DFT results

Task: estimate the PET-OMAD-S (machine-learned potential) result for the neutral $\mathrm{V_{Mo}}$ defect in Zr$_{2}$MoAu intermetallic [P4/mmm, No. 123] (32-site supercell, all Δμ = 0 relative to the elemental phases).
Answer: formation energy 1.45 eV

Task: estimate the rev-vdW-DF2 result for the neutral $\mathrm{Ru_{Ti}}$ defect (next to 1 Al, 8 Ru and 5 Ti) in Ti$_{5}$Ru$_{8}$Al$_{3}$ intermetallic [P2/m, No. 10] (32-site supercell, all Δμ = 0 relative to the elemental phases) (remark: doubtful: it includes the strain energy of another functional's geometry).
Answer: formation energy 2.66 eV

Q: What does rev-vdW-DF2 give for the neutral $\mathrm{Zn_{i}}$ defect in La$_{2}$PtZn$_{3}$Ga$_{4}$ intermetallic [P$\bar{4}$m2, No. 115] (30-site supercell, all Δμ = 0 relative to the elemental phases) (remark: doubtful: it includes the strain energy of another functional's geometry)?
A: The formation energy is 1.85 eV.

Task: estimate the HSE06+D3(BJ) result for the neutral $\mathrm{V_{P}}$ defect (site 4 of 5) in SbP$_{5}$ [Cm, No. 8] (supercell of 60 atoms, under antimony-rich conditions) (remark: doubtful: it includes the strain energy of another functional's geometry).
Answer: formation energy 2.02 eV

Task: estimate the HSE06 hybrid DFT result for the neutral $\mathrm{V_{Hg}}$ defect in palladium mercury phosphide Pd$_{5}$HgP [P4/mmm, No. 123] (28-site supercell, all Δμ = 0 relative to the elemental phases) (remark: doubtful: it includes the strain energy of another functional's geometry).
Answer: formation energy 2.47 eV

Task: estimate the HSE06+D3(BJ) result for the neutral $\mathrm{Se_{S}}$ defect (site 3 of 4) in Zr$_{2}$TiS$_{4}$Se$_{2}$ [Cm, No. 8] (36-site supercell, all Δμ = 0 relative to the elemental phases) (remark: doubtful: it includes the strain energy of another functional's geometry).
Answer: formation energy 0.43 eV

Q: What does r2SCAN meta-GGA give for the neutral $\mathrm{V_{C}}$ defect (site 4 of 5) in NbWSi$_{3}$C$_{5}$ [P3m1, No. 156] (40-site supercell, all Δμ = 0 relative to the elemental phases)?
A: The formation energy is 0.33 eV.

Q: What does PBEsol+D3 give for the neutral $\mathrm{P_{i}}$ defect in Ga$_{3}$BP$_{4}$ [Amm2, No. 38] (32-site supercell, all Δμ = 0 relative to the elemental phases) (remark: doubtful: it includes the strain energy of another functional's geometry)?
A: The formation energy is 0.61 eV.

Task: estimate the r2SCAN+rVV10 result for the neutral $\mathrm{Ag_{As}}$ defect in Ag$_{3}$AsSe$_{4}$ [P$\bar{4}$3m, No. 215] (32-site supercell, all Δμ = 0 relative to the elemental phases).
Answer: formation energy 1.09 eV

Task: estimate the optB88-vdW result for the neutral $\mathrm{V_{Hf}}$ defect (site 1 of 3) in Hf$_{5}$Ru$_{4}$Zn intermetallic [P4/mmm, No. 123] (40-site supercell, all Δμ = 0 relative to the elemental phases) (remark: doubtful: it includes the strain energy of another functional's geometry).
Answer: formation energy 4.06 eV

Q: What does DFT (PBEsol) give for a neutral Cr-on-In antisite in CrAu6In [P4/mmm] (32-atom cell, from the pure elements) (remark: not the ground state)?
A: The formation energy is 0.88 eV.

Task: estimate the HSE06 hybrid DFT result for a neutral S vacancy (site 6 of 8) in ZrNb2MoS8 [P3m1] (36-atom cell, from the pure elements) (remark: doubtful: it includes the strain energy of another functional's geometry).
Answer: formation energy 2.82 eV

Task: estimate the DFT-LDA result for a neutral Al-on-Sb antisite (site 5 of 7) in In2Ga3Al2Sb7 [Imm2] (28-atom cell, from the pure elements) (remark: doubtful: it includes the strain energy of another functional's geometry).
Answer: formation energy 1.55 eV

Q: What does optB88-vdW give for the neutral $\mathrm{V_{Hf}}$ defect (15-fold site) in Hf$_{5}$AlSn$_{2}$ intermetallic [C2/c, No. 15] (32-site supercell, all Δμ = 0 relative to the elemental phases) (remark: doubtful: it includes the strain energy of another functional's geometry)?
A: The formation energy is 2.19 eV.

Q: What does r2SCAN meta-GGA give for the neutral $\mathrm{V_{Rh}}$ defect in Fe$_{4}$RhPt intermetallic [F$\bar{4}$3m, No. 216] (24-site supercell, all Δμ = 0 relative to the elemental phases)?
A: The formation energy is 2.50 eV.

Task: estimate the HSE06 hybrid DFT result for the neutral $\mathrm{Mg_{Au}}$ defect in BaMgAuZn intermetallic [R3m, No. 160] (32-site supercell, all Δμ = 0 relative to the elemental phases) (remark: doubtful: it includes the strain energy of another functional's geometry).
Answer: formation energy 1.73 eV